1. uncharged aqueous species [Ba(NO3)(OH)(H2O)7], roughly tricapped trigonal prismatic, singlet, ligand bound by 1 O; ligand, in any protonation state: nitrate: ωB97M-V/SMD//B3LYP-D4 with no outer waters highest occupied MO energy -10.233 eV, lowest unoccupied molecular orbital (LUMO) energy (state may be diffuse) 0.357 eV, continuum solvation free energy ΔG_solv -181.1 kJ/mol, electric dipole moment 19.57 D
2. fourth transition state in the aqueous cleavage of the Si-N bond of Si(NH2)2(OH)-NHSiH3 (a cluster model of silicon nitride) by acid hydrolysis with H3O⁺, 1 further explicit water, etchant at 1 mol/L, associative path; at this point: Si-N breaks: B3LYP-D4/C-PCM d(Si–N) for the bond to the leaving group 2.859 Å, abs(ν_imag) 86 cm-1
3. hexagonal InN, point defect Y_In, neutral defect, directionally averaged: r²SCAN + T-matrix and Boltzmann transport (remark: this method missed its lab check) κ_ph (T = 300 K, n_def = 1 × 10¹⁷ cm⁻³) 118 W/m-K, κ_L at room temperature with 1 × 10¹⁸ defects/cm³ 117 W/m-K, lattice thermal conductivity at room temperature for a defect concentration of 1 × 10¹⁹ cm⁻³ 113 W/m-K, phonon thermal conductivity at room temperature and a defect density of 1 × 10²⁰ cm⁻³ 87.0 W/m-K, lattice thermal conductivity κ_L (300 K, 1e21 defects/cm³) 39.2 W/m-K
4. NbP [I41md], free-standing 0.66 nm thick (112) film, 6 atomic layers, unlike faces with the top one Nb-terminated, with 3.4 F atoms/nm² adsorbed in an ordered layer on the top face: r2SCAN meta-GGA (remark: this method missed its lab check on elements' work functions; magnetic here, unlike the bulk, perhaps spuriously) electron work function W, mean of the top and bottom sides 4.49 eV